{"formula": "gas-phase dissociative ionization e⁻ + NbPhCl4 → NbPhCl3⁺ + Cl + 2 e⁻", "xc": "ωB97M-V//ωB97X-D3(BJ)", "remark": "not checked against measurements", "thermochemical threshold energy at 0 K [eV]": 10.19}
{"formula": "polar Pca2₁ phase of HfO2 with 12.5 cat.% Tm and compensating vacancies on 3.12% of O sites", "case": "unstressed, one Hf28Tm4O62 SQS, uniform polarization inversion, SA-type oxygen displacement across the cation planes, Pbcm structure on the path", "xc": "DFT-LDA", "remark": "not checked against measurements", "switching barrier [meV per formula unit]": 178.3, "energy of the reversed state relative to the start, with the dopants left in place [meV per formula unit]": 17.9, "spontaneous polarization (half the charge switched along c) [μC/cm²]": 70.8}